First-principles data

| formula | space group | system | functional | remark | surface energy σ [J/m²] |
|---|---|---|---|---|---|
| HfTi2Mo3C6 | R3m | (01-15) surface | r2SCAN meta-GGA | - | 2.7 |
| (100) Cd2TeS surface | P-4m2 | - | r2SCAN+rVV10 | - | 0.4 |
| (201) ScTiCo2Si2 surface | P21/m | - | r2SCAN meta-GGA | - | 2.0 |
| (001) Cu4Zn surface | I4/mmm | - | r2SCAN+rVV10 | - | 1.8 |
| CaAl4 | I4/mmm | (101) surface | r2SCAN meta-GGA | - | 0.8 |
| hexagonal Laves phase Mn2Co3Ge | P63/mmc | (11-20) surface | r2SCAN meta-GGA | - | 1.9 |
| (101) Ta3Re4Al surface | I4/mmm | - | DFT (PBEsol) | - | 3.5 |
| (110) Pt4Ga3Ge5 surface | P-43m | - | r2SCAN meta-GGA | - | 1.1 |
| (10-12) Ra2P2S6 surface | P31m | - | r2SCAN+rVV10 | - | 0.4 |
| (0001) Zr2TaRe3 surface | R-3m | - | r2SCAN meta-GGA | - | 3.0 |
| (110) ZrAu2 surface | I4/mmm | - | r2SCAN meta-GGA | - | 1.2 |
| (211) MnFe3Al4 surface | I4/mmm | - | r2SCAN meta-GGA | - | 1.9 |
| (111) PaIrSn surface | F-43m | - | r2SCAN meta-GGA | may be polar | 1.6 |
| (011) CuGaCOCl4 surface | P-1 | - | r2SCAN+rVV10 | perhaps lowered by a distortion | 0.1 |
| (011) Zn3Sn(CN2)4 surface | C2 | - | r2SCAN meta-GGA | - | 0.0 |
| Ba2PtAu2 | Cmce | (111) surface | r2SCAN meta-GGA | - | 0.4 |
| HfTa3Si2 | Fmm2 | (113) surface | r2SCAN meta-GGA | - | 2.6 |
| (011) In2Ge2S5 surface | Pna21 | - | r2SCAN meta-GGA | - | 0.4 |
| (102) Ga32As8P23N surface | I-42m | - | r2SCAN meta-GGA | - | 1.0 |
| (071) Sc3Zr2Ni5Sn5 surface | Imm2 | without spin polarization | r2SCAN meta-GGA | - | 1.6 |
| (112) MgIn2Ti(BO3)4 surface | P-1 | - | r2SCAN meta-GGA | - | 0.9 |
| eulytine (Bi4Si3O12) | - | (100) slab | r2SCAN meta-GGA | perhaps lowered by a distortion | 1.0 |
| (110) cubic CdSe surface | F-43m | - | r2SCAN meta-GGA | - | 0.4 |
| (010) Ge2NbOF7 surface | Pc | - | r2SCAN+rVV10 | - | 0.4 |